DFT results

r²SCAN predicts that an O atom (bonded to 4 In; 3.51 Å from the defect) at interstitial H (charge -1; as a hydroxyl; nearest metals Ga at 2.2 Å, Zn at 2.4 Å, Ga at 2.4 Å, In at 2.9 Å and Ga at 3.0 Å) in a-InGaZnO4 (remark: such values missed their lab check; a learned potential made the glass; metals trap two of the electrons, and in HSE06 such forms are almost never as stable as charge +1; includes a lasting rearrangement of the glass) has a NQCC C_Q for ¹⁷O of -1.87 MHz and an EFG tensor asymmetry of 0.60.